Simulation summary

* BaAg₁₂ [I4/mmm]: r²SCAN mean Bader charge (Ba) 1.31 e, mean Bader charge (Ag) -0.11 e